Computed values

## MgTaGe [P4/nmm], (001) slab, t_film = 14.0 Å
HSE12s results
remark: doubtful: it includes the strain energy of another functional's geometry
surface formation energy: 0.92 J/m^2

## Ni2Au2In [C2/c], Pb substituting for In, 1 in 6
r2SCAN meta-GGA results
a: 7.181 Å
b: 12.68 Å
unit cell dimension c: 4.401 Å
avg. dopant–NN distance (10 neighbors): 2.766 Å
per-atom volume change ΔV/V0: 0.930 %

## IrPd3As8 [R-3]
PET-MAD-S 1.6 (machine-learned potential) results
lowest q = 0 optical phonon frequency ν_opt (minus sign if imaginary): 93.46 1/cm

## β-MoB [Cmcm]
AM05 results
DOS within ~0.2 eV of EF: 0.448 states/eV per atom
mean Fermi speed: 5.776 10⁵ m/s